DFT results

| compound | symmetry | case | theory | remark | result |
|---|---|---|---|---|---|
| Sr2AsBr | R-3m | +1.2% biaxial strain in the (0001) plane | GGA-PBEsol | without LO-TO splitting | highest Γ-point phonon frequency 152 cm^-1 |
| tetragonal BaAl2AuZn | #107 | - | GGA-PBEsol | - | formation energy per atom -0.44 eV per atom |
| CdSc2Se4 | P-42m | - | r²SCAN | - | ε(0) 9.4 |
| hexagonal YHfN | #187 | - | LDA | - | formation energy per atom -1.33 eV per atom |